Calculated properties

Compound	Symmetry	Theory	Remark	Density of states within about 0.2 eV of the Fermi level [states/eV per atom]
monoclinic BaBiAs	P21/m, monoclinic	r²SCAN	doubtful	0.331